r2SCAN+U run on Ni9O14 (space group P-1) finished: formation energy from the elements = -0.9 eV/atom